First-principles data

K₂SrV₃F₁₂ (space group C2/m); r²SCAN+U; m* of holes at 11° from the normal to (001): 1.6 m0; hole effective mass along the b axis: 4.7 m0
C₁₂H₁₂Br₂N₂Zn (space group P1̄); r²SCAN+rVV10; hole mass along an axis tilted 8° from [101]: 11 m0; hole effective mass m_h* at 10° from [010]: 35 m0
Na-ordered P2-NaCo₂O₄; r²SCAN+U; m_h* along c: 1.9 m0; m_h* (∥ a): 3.6 m0; hole effective mass along the b axis: 4.6 m0
CaIr₂As₂ (space group P3₂21); r2SCAN; hole eff. mass (ab plane): 1.1 m0; m_h* along c: 0.66 m0